First-principles data

- Mo(110) with half a monolayer of O adsorbed at three-fold hollows in a (2×1) pattern, W atom (bonded to 5 Cl, and to O of the surface) of intact adsorbed WCl5, coverage 0.89 per nm²: RPBE ΔSCF on r2SCAN+rVV10 geometries (remark: its lab check passed, but had no case like this; partly dissociated, with a bond stretched by over 18%; its calibration, in a metal, may not carry over; at best metastable, as a reacted form is lower; about the mean of a spin-split line; may include a change of magnetic state; less sure for a transition metal in a compound) W 4f7/2 BE (vs. E_F, one-point calibration to experiment) 32.43 eV
- Ga on As's site near the interface of Al2O3 on As-terminated GaAs(001), 1.5 Å into the GaAs from interface 2, the lower As-terminated (001) face of GaAs against Al2O3, at a site bonded to 1 Al + 1 As + 2 Ga: HISS (remark: one site in one model; shallow levels aren't counted; includes a wider rearrangement of the stack) most stable defect charge state with the Fermi energy at the valence-band maximum of GaAs 2 e, lowest-energy charge state with the Fermi level at the GaAs CBM -2 e
- cubic zirconium(IV) carbide (No. 225), silver diffusing by the vacancy mechanism, on C's site, paired with a vacancy of C: PBEsol on r2SCAN geometries (remark: the same calculation in r2SCAN missed its lab check) Q at fixed vacancy concentration 3.11 eV
- amorphous SiO2 with a surface fluorine density of 4.1 nm⁻², F atom (in CF2; bonded to C; one of 2 alike) of reacted CF2 (inserted into a surface Si-O bond), coverage 0.69 per nm²: r2SCAN on r2SCAN+rVV10 geometries (remark: one small patch, and a learned potential made the glass; the surface is metastable, as it has a lower form; other products may be lower) ground-state q_Bader(F) -0.66 e, Bader charge on F in the core-hole state, including the charge of the hole 0.06 e, gain in QTAIM electron population of the adsorbate due to the core hole (exaggerates the charge transfer) 0.26
- solid Ho(O2CtBu)3, chain structure, space group P63/m, an ordered model of a disordered crystal: r2SCAN-D4//rev-vdW-DF2 (remark: the same calculation in rev-vdW-DF2 missed its lab check on differences between like compounds; melting and decomposition are ignored; this method overstates metal-organics' vapor pressures, on average over tenfold; the volume may be wrong, to judge by measurements; a very soft mode may overstate the entropy and pressure) log₁₀(P_sat/Pa) at 25 °C -22.1, log₁₀(P_sat/Pa) at 375 °C 1.0, log₁₀(P_sat/Pa) at 425 °C 2.4, log₁₀(P_sat/Pa) at 475 °C 3.7, T_subl at p_sat = 1 Torr 686 K
- the reaction SiI2OCH3* → SiIOCH3* + I* on Si-terminated ZrSi2(021) (axes c < a < b): rev-vdW-DF2 (remark: not checked against measurements) ΔE_r (each adsorbed species calculated separately) -0.65 eV
- Ag substituting for one Si atom in the outermost layer of the Mo/Si-terminated tetragonal MoSi2(110) surface: r2SCAN+rVV10 on rescaled rev-vdW-DF2 geometries (remark: the same calculation in rev-vdW-DF2 missed its lab check on pure metals; reference state: run without spin, though it may be magnetic) ΔE_seg (this site minus the equivalent site at 4.5 Å depth) -2.59 eV
- a single Mo adatom on monolayer WS2 under 3% of biaxial tension: rev-vdW-DF2 (remark: the same calculation in r2SCAN+rVV10 missed its lab check on metal adatoms; the adatom is metastable, as it's lower once it enters or rearranges the surface) E_ads (vs. isolated atom, negative = bound) -2.614 eV
- O vacancy with added F near the amorphous Al2O3/amorphous SiO2 interface, 0.5 Å into the amorphous Al2O3 from interface 2: HSE06 (remark: one site in one model; a metastable level; this method missed its lab check) (+1/0) charge transition level above the VBM of amorphous Al2O3 5.25 eV, (0/-1) charge transition level above the VBM of amorphous Al2O3 4.03 eV
- amorphous indium gallium zinc oxide with an atomic ratio of In:Ga:Zn = 1:3:2, O atom (bonded to 1 In, 2 Ga and 1 Zn; 2.81 Å from the defect) at an O vacancy holding one H (charge -1; as H on metal; the missing O was bonded to 2 Ga and 1 Zn; nearest metals Ga at 1.6 Å, Zn at 1.7 Å, Ga at 1.9 Å, Ga at 2.9 Å and Zn at 3.4 Å): r2SCAN (remark: such values missed their lab check; a learned potential made the glass; it may ionize in a larger cell; metals trap two of the electrons, and in HSE06 such forms are almost never as stable as charge +1) nuclear quadrupole coupling constant C_Q of ¹⁷O 1.69 MHz, quadrupolar asymmetry parameter η_Q 0.47
- metal-insulator-metal stack (amorphous HfO2, TaN(001) electrodes, O excess of 4.8 atoms/nm²), Si on Hf's site (3.0 Å into the amorphous HfO2 from the electrode's outer plane; nearest its centre are Si at 0.0 Å, O at 1.6 Å and O at 1.6 Å) in a stack: PBEsol on r2SCAN geometries (remark: atoms' shifts narrowly missed their lab check; one small model of the interface; the stack has a lower, rebuilt form; includes a wider rearrangement of the stack) initial-state O 1s core-level shift (CLS) in binding energy due to the defect for a single atom at 1.6 Å from its centre (lower in value of 2 inequivalent sites there) 0.31 eV, defect-induced initial-state O 1s binding-energy shift for one atom 1.6 Å from the defect center (higher-valued of 2 site types at that distance) 0.37 eV, initial-state O 1s core-level shift (CLS) in binding energy due to the defect for a single atom at 1.7 Å from its centre (lower in value of 2 inequivalent sites there) 0.28 eV, defect-induced initial-state O 1s binding-energy shift for one atom 1.7 Å from the defect center (higher-valued of 2 site types at that distance) 0.48 eV, initial-state Hf 4f XPS shift produced by the defect at a single atomic site 2.9 Å from its center 0.05 eV, initial-state N 1s XPS shift produced by the defect at a single atomic site 3.1 Å from its center 0.05 eV
- reaction Ru(cyclo[CCHCHCHCH])* → Ru* + cyclo[CCHCHCHCH]* on Ru/Si-terminated CsCl-type RuSi(110) precovered with 14.4 Si per nm², 0.97 nm² cell: RPBE//rev-vdW-DF2 (remark: the surface itself rearranges; the layer rearranges into a higher form than its reference, and a lower one may exist; only an estimate, as no saddle converged) E_a,rev (from separately adsorbed products) 1.65 eV
- O on N's site with added H near the interface of Al2O3 on GaN(0001), 4.1 Å into the GaN from interface 1, the Ga face, (0001), of GaN against Al2O3: HSE06 (remark: one site in one model; a metastable level; the passivant doesn't stay bonded at the defect; this method missed its lab check) ε(+1/0) − E_VBM, GaN 1.11 eV
- the reaction Ni(CH3CH(CH2)CH3)Cl* → Ni(CH3C(CH2)CH3)Cl* + H* on Al-terminated Ni2Al3(10-11): optB88-vdW//rev-vdW-DF2 (remark: this method puts whole depositions too far uphill) ΔE_r (each adsorbed species calculated separately) -0.11 eV
- 4H-SiC (P63mc), C on Si's site next to interstitial F, on the hexagonal site of Si, net spin 1 μB at charge 0 and 0 μB at charge -1, in a metastable form at charge -1: HISS (remark: one charge is never the lowest (negative U); the pair isn't bound at some charges) generalized coordinate change ΔQ, charge states 0/-1 2.09 amu^½ Å, largest atomic displacement between the 0 and -1 charge states 0.33 Å
- amorphous indium-gallium oxide (1:1 In:Ga), Ga atom (bonded to 5 O; 2.32 Å from the defect) at interstitial H (charge -1; as a hydroxyl; nearest metals Ga at 2.3 Å, Ga at 2.6 Å, In at 2.6 Å, In at 2.9 Å and Ga at 3.1 Å): r2SCAN (remark: not checked against measurements; a learned potential made the glass; metals trap two of the electrons, and in HSE06 such forms are almost never as stable as charge +1; includes a lasting rearrangement of the glass; without the cell's charged background, about 0.2 eV higher per unit of positive charge; with the core hole its sign may differ) Ga 1s binding energy shift without final-state effects, relative to the Ga average in the defect-free film 0.24 eV, initial-state Ga 1s core-level shift (CLS) from the same atom's binding energy in the pristine structure 0.42 eV
- TiI4* on Al3Ti(110) (Al-terminated) with 6.4 I per nm² pre-adsorbed, 1.4 nm² cell: RPBE//rev-vdW-DF2 (remark: the same calculation in rev-vdW-DF2 missed its lab check on clean surfaces; the layer has a lower arrangement that the search missed; it binds differently on the clean surface) E_ads − E_ads(clean surface), positive if weaker 1.35 eV
- amorphous In-Ga-Zn oxide (In:Ga:Zn = 1:2:1), O atom (bonded to 1 In, 1 Ga and 1 Zn; 3.12 Å from the defect) at interstitial H (charge -1; as H on metal; nearest metals Zn at 1.7 Å, Ga at 1.9 Å, Zn at 2.4 Å, Ga at 2.5 Å and In at 3.4 Å): r2SCAN (remark: such values missed their lab check; a learned potential made the glass; usually not the lowest form at this charge) nuclear quadrupole coupling constant C_Q of ¹⁷O -3.67 MHz, quadrupolar asymmetry parameter η_Q 0.73
- wurtzite gallium mononitride (No. 186), complex of a lithium interstitial and a cadmium-on-gallium substitution, charge +1, spin 1/2, about Cs symmetry, nucleus: Ga with 4 N at 1.94 to 1.95 Å, 1.95 Å from the atom with the most spin: PBEsol on HSE06 geometries (remark: the isotropic part lacks core polarization) isotropic hf interaction constant a of ⁶⁹Ga -35.9 MHz, b(⁶⁹Ga) (axial hf term, A∥ = a + 2b) 1.52 MHz
- reaction of the SiCN model cluster Si(CH3)(OH)2-NHSiH3 with HF2⁻ and NH4⁺ in water that breaks the Si–N bond, 3 further explicit waters, etchant at 1 mol/L, its parts already together, an alternative to the lowest path found, associative path: r2SCAN-D4/SMD//B3LYP-D4 (remark: this method missed its lab check; ωB97M-V's Si-N barriers are far below those from measured etch rates) overall free-energy barrier ΔG‡ (25 °C, largest climb from the reactants or any earlier minimum) 60.0 kJ/mol
- fluorine-terminated bixbyite-type Y2O3(111) with a F surface density of 3.1 nm⁻², reaction Y* + 3 F* + 2 SiH4(g) → Y vacancy + YH2F(g) + 2 SiH3F(g) at a top Y atom (originally bonded to 3 O and 3 F), 1.94 nm² cell: HSE06-D3(BJ)//r2SCAN+rVV10 (remark: r2SCAN+rVV10 missed its lab check on which materials etch) overall reaction energy per atom removed 11.10 eV
- interstitial Ir in amorphous ZrO2, charge 0, mean over cells' lowest sites: r2SCAN (remark: not checked against measurements; a learned potential made the glass) insertion energy relative to bulk Ir 3.33 eV, solution energy referenced to the isolated Ir atom -3.77 eV
- diamond cubic Si (Fd-3m), Al on Si's site next to Pt on Si's site, in its lowest form at each charge: HSE06 (remark: the spin is unsure) relaxation volume at charge -1, Fermi level at the top of the valence band 2.0 Å3, trace of the relaxation volume tensor for q = -1, E_F at the CBM 4.8 Å3, (dE_f/dε_∥)_min over orientations, (001) biaxial strain, tension positive, q = -1, E_F = E_VBM -92 meV/%, (dE_f/dε_∥)_max over orientations, (001) biaxial strain, tension positive, q = -1, E_F = E_VBM 23 meV/%, strain sensitivity of the defect formation energy under [110] uniaxial tensile stress, signed minimum over orientations (q = -1, Fermi level at VBM) -141 meV/%, maximum strain derivative of the defect formation energy over orientations, uniaxial tension along [110], charge state -1, Fermi level at the VBM 55 meV/%
- amorphous In-Ga-Zn oxide (In:Ga:Zn = 10:1:1), O atom (neighbours Ga at 1.84 Å (which has 4 O), In at 2.02 Å (6 O), In at 2.10 Å (6 O); 2.98 Å from the defect) at an O vacancy (charge 0; the missing O was bonded to 2 Ga and 1 Zn; nearest metals Ga at 1.5 Å, Ga at 1.7 Å, Zn at 2.1 Å, Ga at 3.2 Å and In at 3.5 Å), 1 eV broadening, energy scale calibrated to ZnO's measured peak: r2SCAN with half a core hole (remark: not checked against measurements; a learned potential made the glass; it may ionize in a larger cell) O K-edge XANES peak height (absolute cross section, peak 1 of 3) 1.02 Mb, maximum cross-section σ_max of O K-edge absorption peak 2 of 3 0.94 Mb, peak absorption cross section σ_peak at the oxygen K edge (3rd peak out of 3) 0.91 Mb
- diamond(100)-(2×1), with one H on each dimer atom, after replacing 4.0 H per nm² by F, reaction H(surface) + HF(g) → F(surface) + H2(g), 1.01 nm² cell: r2SCAN+rVV10 (remark: this method missed its lab check on metals) mean reaction energy between zero coverage and this coverage 0.66 eV, mean ΔE_rxn from 1.0 nm⁻² up to this coverage 0.66 eV
- NbAl3 (I4/mmm), He trapped at a vacancy of Al, the lowest of the inequivalent Al sites: r2SCAN (remark: not checked against measurements) log₁₀(N_vac/N_host) for a trapped He fraction of 0.5 at T = 100 °C -33.7, log₁₀(N_vac/N_host) for a trapped He fraction of 0.5 at T = 400 °C -19.1, log₁₀(N_vac/N_host) for a trapped He fraction of 0.5 at T = 800 °C -12.3
- wurtzite AlN with In on 8.33% of the cation sites and Gd on 8.33% of the cation sites, stress-free, one quasi-random Al40In4Gd4N48 cell, uniform polarization reversal through the layered hexagonal structure: r2SCAN+rVV10 (remark: this method missed its lab check; real films switch at far lower fields) intrinsic coercive field for forward switching, from the steepest slope of the energy path 32.5 MV/cm, intrinsic coercive field from max. dE/dP along the path, backward switching 31.7 MV/cm
- amorphous Ga-Zn oxide (Ga:Zn = 2:1), O atom (neighbours Ga at 1.92 Å (which has 4 O), Ga at 2.00 Å (4 O), Ga at 2.05 Å (5 O), Zn at 2.20 Å (4 O); 2.88 Å from the defect) at an O vacancy (charge +1; the missing O was bonded to 3 Ga; nearest metals Ga at 1.6 Å, Ga at 2.1 Å, Ga at 2.2 Å, Ga at 3.1 Å and Zn at 3.3 Å): LAK on r2SCAN geometries (remark: a learned potential made the glass; this form is never the stable one in HSE06) atomic s spin population ρ_s in the PAW sphere 0.004 electrons, α minus β p-electron population in the atom's PAW sphere 0.050 electrons
- the aqueous cleavage of the Si-O bond of Si(OSiH3)(OH)2-OSiH3 (a cluster model of SiO2) by H3PO4, 4 further explicit waters, etchant at 1 mol/L, associative path: ωB97M-V/C-PCM//B3LYP-D4 (remark: this method missed its lab check) overall free-energy barrier ΔG‡ (25 °C, largest climb from the reactants or any earlier minimum) 72.9 kJ/mol, log₁₀(k_TST/s⁻¹) per bond (25 °C, [etchant] = 1 M) 0.0
- atomic I adsorbed on Si-terminated C54-TiSi2(111) precovered with 5.9 I per nm², 1.36 nm² cell: rev-vdW-DF2 (remark: the surface itself rearranges; the layer has a lower arrangement that the search missed) sum of net atomic Bader charges over the adsorbate -0.37 e, Δφ on adsorption -0.08 eV, highest harmonic vibrational frequency of the adsorbate 107 cm-1
- gas-phase reaction LaCp2(iBu) → LaCp2 + iBu: a collision-limit estimate on ωB97M(2)//PBE0-D3(BJ) (remark: not checked against measurements) log10 of the upper-bound first-order rate constant (s⁻¹) in the high-pressure limit at 200 °C -8.9, log10 of the upper-bound first-order rate constant (s⁻¹) in the high-pressure limit at 300 °C -3.7, log10 of the upper-bound first-order rate constant (s⁻¹) in the high-pressure limit at 400 °C -0.1
- amorphous indium-gallium oxide (3:1 In:Ga), O atom (bonded to 3 In and 1 Ga at 1.85 to 2.26 Å), defect-free, quenched sample 8: r2SCAN (remark: such values missed their lab check; a learned potential made the glass) nuclear quadrupole coupling constant C_Q of ¹⁷O -2.98 MHz, quadrupolar asymmetry parameter η_Q 0.47